DFT results

HfNa₂F₆ in P6̄2m, no. 189 by PET-MAD-S 1.6 (machine-learned potential) -> bulk modulus 73 GPa
GaNiTa in F4̄3m, no. 216 by DFT-LDA -> V/N 14.9 A^3/atom
Ba2Cd2O2SeTe in P3m1, on the lattice of Ba2Zn2O2SeTe by r2SCAN meta-GGA -> lowest optical-branch frequency at the BZ center (negative for an imaginary mode) 46.09 cm⁻¹, ε∞ (isotropic average) 5.331, static refractive index n(0) averaged over directions 2.309
cubic Laves phase Co₂Zr by GGA-PBEsol -> polycrystalline Poisson's ratio ν (Hill average) 0.297, longitudinal sound velocity vl (polycrystalline) 6.171 km s⁻¹, polycrystalline transverse sound velocity 3.314 km s⁻¹, Debye temperature ΘD from the average sound velocity 467.4 K [experiment: Debye temperature = 420 K (from elastic constants)]
Al₂GaYN₄ in P4̄2m, no. 111 by PET-MAD-S 1.6 (machine-learned potential) (remark: without LO-TO splitting) -> highest optical phonon frequency at Γ 731 cm⁻¹
Sr₄PBiO in I4mm, no. 107 by GGA-PBEsol (remark: without LO-TO splitting) -> highest optical phonon frequency at Γ 317 cm⁻¹
Nb₂W₃Ta in Cmm2, no. 35, with the lattice vectors of TaW₃Mo₂ by HSE06 hybrid DFT -> DOS within ~0.2 eV of EF 0.594 states/eV per atom
InTlFr₂I₆ in Fm3̄m, no. 225 by r2SCAN+SOC -> calculated direct gap Eg,dir 1.544 eV